Computed values

We ran r²SCAN on a Zn atom (bonded to 4 O; 3.64 Å from the defect) at an O vacancy (charge 0; the missing O was bonded to 2 In and 1 Zn; nearest metals Zn at 1.7 Å, In at 1.7 Å, In at 2.1 Å, In at 3.2 Å and In at 3.4 Å) in amorphous indium zinc oxide with an atomic In:Zn ratio of 1:1 (remark: not checked against measurements; a learned potential made the glass; with the core hole its sign may differ) and found that its initial-state contribution to the Zn 1s binding energy shift from the average over Zn atoms in the defect-free film is 0.14 eV and its Zn 1s binding energy shift without final-state effects, relative to the same atom in the absence of the defect is 0.19 eV.
When an O atom (bonded to 3 In; 3.98 Å from the defect) at interstitial H (charge -1; as H on metal; nearest metals Zn at 1.8 Å, In at 1.9 Å, Zn at 3.0 Å, Zn at 3.1 Å and In at 3.2 Å) in amorphous In-Ga-Zn-O (In:Ga:Zn = 4:2:3) is calculated with HSE06 on r2SCAN geometries (remark: such values missed their lab check; a learned potential made the glass; usually not the lowest form at this charge), the ¹⁷O quadrupolar coupling constant C_Q is 5.37 MHz.
When Zr₅AlSn₃ (space group P6₃/mcm) (r2SCAN structure) is calculated with r2SCAN with spin–orbit coupling, the Fermi velocity averaged over the Fermi surface is 3.32 ×10⁵ m/s.
We ran HSE06-D3(BJ)//r2SCAN+rVV10 on the reaction [C4H10O3P]* + Mo(CO)6 → [C4H10O3P]Mo(CO)5* + CO at a full inhibitor layer of butylphosphonic acid (bound by BuPO3H2 + OH* → PC4H10O3* + H2O; 5.4 per nm²) on amorphous Al₂O₃ surface bearing 7.2 OH groups per nm² (1.11 nm² cell) (remark: not checked against measurements; one patch of a glass that a learned potential made; the reference layer relaxed to a lower form; the slab has a lower form) and found that its energy of the separated products relative to the separated reactants is 1.48 eV.
When an In atom (bonded to 5 O; 2.72 Å from the defect) at an O vacancy holding one H (charge -1; as H on metal; the missing O was bonded to 1 In, 1 Ga and 1 Zn; nearest metals In at 1.5 Å, Ga at 1.7 Å, Zn at 1.9 Å, Zn at 3.4 Å and Zn at 3.4 Å) in underdense amorphous InGaZnO₄ of density 5.24 g/cm³ is calculated with r²SCAN (remark: such values missed their lab check, which had only other elements; a learned potential made the glass; metals trap two of the electrons, and in HSE06 such forms are almost never as stable as charge +1), the ¹¹⁵In quadrupole coupling C_Q (eQV_zz/h) is -223 MHz and the EFG asymmetry parameter η is 0.76.
We ran HSE06-D3//r2SCAN+rVV10 on EtOH adsorbed on bare monoclinic HfO2(-111) (coverage 0.76 per nm², intact) and found that its E_ads (negative for stable adsorption) is -1.58 eV.
We ran r2SCAN+rVV10 on O in place of N at the 180° domain wall on (21-30) in wurtzite AlN (an IDB* with a kink every 2½ cells, whose step moves those kinks, at +2% biaxial strain across the polar axis, charge +1, one defect per 82 Å² of wall) and found that its d_min(O) at the lowest-energy domain-wall site is 1.95 Å, its net atomic charge of O from Bader analysis, most stable site at the DW is -1.79 e, its shortest O bond length in the preferred domain is 1.96 Å and its Bader charge of O in its preferred domain is -1.80 e.
When CH₂CCH(ads) → CH₂C(ads) + CH(ads) on mixed-terminated (Al/Sc) Al₃Sc(111) is calculated with harmonic transition-state theory on optB88-vdW//rev-vdW-DF2 (remark: the same calculation in rev-vdW-DF2 missed its lab check on barriers), the log10 of the forward rate coefficient in s⁻¹ at 200 °C is 4.4, the log10 of the forward rate coefficient in s⁻¹ at 300 °C is 6.0, the log10 of the forward rate coefficient in s⁻¹ at 400 °C is 7.1 and the log10 of the reverse rate coefficient in s⁻¹ per surface site at 300 °C, for unit coverages of the reacting species is 6.4.